First-principles data

## Lu3TlC [Pm-3m], Sr substituting for Lu, 1 in 24
hybrid DFT (HSE06) results
mean density of states in a window of roughly ±0.4 eV centred on EF: 0.204 states/eV per atom

## Au3Zn [P-6m2, no. 187]
DFT-PBEsol results
enthalpy of formation: -0.1 eV per atom

## Pb2CdSe2Te [P-3m1, no. 164]
MACE-MPA-0 (machine-learned potential) results
enthalpy of formation: -0.5 eV per atom

## InMnF3(100) [C2/m, no. 12], d_slab = 10.8 Å
HISS results
remark: not the ground state
E_vac − E_CBM: 2.7 eV

## SrMgAuAg(11-20) [R3m, no. 160], d_slab = 14.0 Å
DFT (r2SCAN) results
surface energy γ: 0.8 J/m²

## La2PtPd5 [Pbam, no. 55], platinum-site cobalt, on 1 of 4 sublattice sites
DFT (r2SCAN) results
mean density of states in a window of roughly ±0.4 eV centred on EF: 0.279 states/eV per atom
degree of spin polarisation around EF: -15.90 %
total magnetic moment per cell: 2.019 μ_B
largest single-site spin moment (m_max): 1.873 μ_B

## CuGaTe2, (110)-oriented film, ca. 8 Å thick, outermost tellurium exchanged for sulfur
SCAN results
calculated band gap: 1.1 eV

## NbWV2S8 [Imm2], Cl substituting for S (site 2 of 4), 1 in 16
r2SCAN+D3(BJ) results
unit cell dimension a: 3.215 Å
unit-cell parameter b: 24.23 Å
unit-cell parameter c: 5.577 Å
average distance from the impurity site to the 3 nearest atoms: 2.462 Å
relative variation of the volume per atom: 0.154 %